First-principles data

Within HSE06 hybrid DFT, Ba3Sc2S6 in I4/mmm (on the lattice of Ba3Lu2S6) is found to have a calculated smallest direct gap of 2.175 eV.